Simulation summary

monoclinic ScBi2O4F in C2/m, #12 by GGA-PBEsol -> wavenumber of the lowest-lying optical phonon at the Brillouin zone centre (negative if imaginary) 61.82 cm-1, mean clamped-ion dielectric constant 6.117, polarization-averaged long-wavelength refractive index 2.473
monoclinic BaGeAs2O8 in C2/m, #12 by HSE (remark: doubtful: two programs disagree under PBEsol) -> mean nearest-neighbor separation 1.780 Å, shortest As–neighbor distance in the first coordination shell 1.655 Å, longest As bond length in the first coordination shell 1.704 Å